Calculated properties

With r²SCAN, we obtain for Ruddlesden–Popper antiperovskite Li7O2Br3 a formation energy of -1.84 eV per atom.
With r²SCAN+rVV10, we obtain for CaLa2CoO6 (space group R-3) a volume of 12.6 A^3/atom.
Calculations on lead hexafluorosilicate (PbSiF6) (space group R-3) with HSE06 yield a calculated electronic band gap of 7.40 eV.
Calculations on Y3ScO6 (space group R-3) with r²SCAN yield a theoretical density of 4.80 g/cm3, a decomposition energy ΔE_d (compound minus competing phases) of -5 meV per atom and a cohesive energy per atom of 7.22 eV per atom.
Calculations on Bi5Fe2O12(111) surface (space group C2/m) with r²SCAN yield a γ_surf of 0.42 J m-2.
Calculations on Ga2Si2O7 (space group P21/c) with HSE06 yield a volume of 11.0 A^3/atom.
Calculations on calcite-type FeBO3 (space group R-3c) with the RPA on a reaction (on r²SCAN's orbitals) yield a V_avg (RPA, vs. Li, lower cutoff 1.5 V) of 2.18 V.
Calculations on TiNb2C2 (space group R-3m) with r²SCAN with the coupling to phonons yield a linear specific heat coefficient at the r2SCAN level of 3.25 mJ/(mol K²).
Calculations on BiMg2O4 (space group Fd-3m) with r²SCAN yield a theoretical density of 6.19 g/cm3, a decomposition energy ΔE_d (compound minus competing phases) of 59 meV per atom and a cohesive energy per atom of 4.55 eV per atom.
Calculations on Ra3Bi2O6 (space group I4/mmm) with r²SCAN yield a theoretical density of 8.87 g/cm3, a decomposition energy ΔE_d (compound minus competing phases) of 0 meV per atom and a cohesive energy per atom of 4.47 eV per atom.
With r²SCAN, we obtain for KIrO3 (space group Pm-3m) a bulk modulus B of 180 GPa.
With r²SCAN+D4, we obtain for Bi2GeTe4 (space group R-3m) a formation energy of -0.19 eV per atom. As measured, it has a formation enthalpy of -149.8 kJ/mol, or -0.2218 eV/atom (298 K, EMF).